DFT results

Ga3In2BN6 (P-6, No. 174) by rev-vdW-DF2 -> energy of formation -0.03 eV/atom
LaPd2Ge2 (I4/mmm) by PBEsol+SOC (remark: doubtful: it includes the strain energy of another functional's geometry) -> energy of formation -0.88 eV/atom
SnGeSeTe (R3m) by SevenNet-l3i5 (machine-learned potential) -> energy of formation -0.27 eV/atom
BiSc3Se2Te4, sheet by PBE+SOC (remark: doubtful: it includes the strain energy of another functional's geometry) -> energy of formation -1.04 eV/atom
ordered Mg0.5Zn0.5O (R-3m, No. 166) by r2SCAN+D3(BJ)-ATM -> energy of formation -2.29 eV/atom
ordered GaTe0.5Se0.25S0.25 (Cm, No. 8) by r2SCAN+D3(BJ)-ATM -> energy of formation -0.56 eV/atom
ordered Sn0.2Si0.3Ge0.5 (C2, No. 5) by r²SCAN -> energy of formation 0.04 eV/atom
ordered TiCl1.5Br1.5 (R3, No. 146), nanosheet, 1 layer by MACE-MPA-0 (machine-learned potential) (remark: doubtful: it includes the strain energy of another functional's geometry) -> energy of formation -1.56 eV/atom
CuPt (C2/m, No. 12) by PET-MAD-S 1.6 (machine-learned potential) -> energy of formation -0.13 eV/atom
Nb2SiN (Amm2, No. 38) by r²SCAN -> energy of formation -0.54 eV/atom
ordered CoNiAl1.5In0.5 (I4mm, No. 107) by PET-OMat-S (machine-learned potential) -> energy of formation -0.41 eV/atom
ordered LiTa0.5Nb0.5O3 (C2, No. 5) by PW91 (remark: doubtful: it includes the strain energy of another functional's geometry) -> energy of formation -2.66 eV/atom
NiV3ScN5 (Amm2, No. 38) by MACE-MPA-0 (machine-learned potential) -> energy of formation -0.45 eV/atom
WC-type NbN (P-6m2) by PBE -> energy of formation -1.17 eV/atom; vs observed: NbN (phase not stated): formation enthalpy = -237.42 kJ/mol (298 K)
AlIn2Sc3N6 (C2/m, No. 12) by revPBE (remark: doubtful: it includes the strain energy of another functional's geometry) -> energy of formation -1.01 eV/atom
Lu3YO6 (R3, No. 146) by PBEsol -> energy of formation -3.55 eV/atom
Al2Ga3InAs5N (Cm, No. 8) by WC -> energy of formation -0.28 eV/atom
Ba3PbTi4O12 (I4mm) by MACE-MPA-0 (machine-learned potential) -> energy of formation -3.04 eV/atom
Sr6SiGeO2 (Imm2) by r²SCAN (remark: doubtful: it includes the strain energy of another functional's geometry) -> energy of formation -1.53 eV/atom
Zr4Si5Ge3 (Cm) by PBE (remark: doubtful: it includes the strain energy of another functional's geometry) -> energy of formation -0.63 eV/atom
moganite (SiO2) (C2/c, No. 15) by TPSS (remark: doubtful: it includes the strain energy of another functional's geometry) -> energy of formation -2.87 eV/atom; vs observed: SiO2 (α-quartz): formation enthalpy = -910.7 kJ/mol (298 K, assessed for consistency with phase equilibria)
GeSb2S2Te2 (R3m) by rVV10 -> energy of formation -0.20 eV/atom
ordered Sb2Se1.5Te1.5 (Cm, No. 8) by rSCAN (remark: doubtful: it includes the strain energy of another functional's geometry) -> energy of formation 0.03 eV/atom
1T'-MoTe2, nanosheet, 1 layer by r2SCAN+rVV10 (remark: doubtful: it includes the strain energy of another functional's geometry) -> energy of formation -0.20 eV/atom
Mg4H2O5 (P-3m1) by LDA (remark: doubtful: it includes the strain energy of another functional's geometry) -> energy of formation -2.58 eV/atom
MoSeTe (Pnma, No. 62), nanosheet, 1 layer by PBE+D3(BJ) -> energy of formation -0.25 eV/atom
ordered Ba0.5Sr1.5S3 (Imm2, No. 44) by r²SCAN -> energy of formation -1.87 eV/atom
MgCd3Te4 (R3m) by PBEsol -> energy of formation -0.49 eV/atom
D022 NbPd3 (I4/mmm) by PBE (remark: doubtful: it includes the strain energy of another functional's geometry) -> energy of formation -0.42 eV/atom
ordered Hf0.5Zr0.25Ti0.25O2 (I-42m, No. 121) by MACE-MPA-0 (machine-learned potential) -> energy of formation -3.51 eV/atom
CuNiSe2S2 (P2/m, No. 10) by PBEsol -> energy of formation -0.21 eV/atom
ordered Ga0.8Al0.2As0.4P0.4Sb0.2 (Cm, No. 8) by PBEsol -> energy of formation -0.31 eV/atom